Computed values

Compound & Symmetry & Functional & Result \\
\hline
BaYAgTe$_{3}$ & Cmcm, orthorhombic & DFT-r2SCAN & ΔH$_{f}$ -1.49 eV atom⁻¹ \\
Mn$_{3}$Fe$_{2}$O$_{8}$ & C2/m, monoclinic & r2SCAN+U & site magnetic moment (max.) 3.73 Bohr magnetons; saturation magnetization 0.08 T; magnetic energy difference ΔE = E$_{other}$ − E$_{FM}$ (lowest-energy other order) -156 meV per magnetic atom \\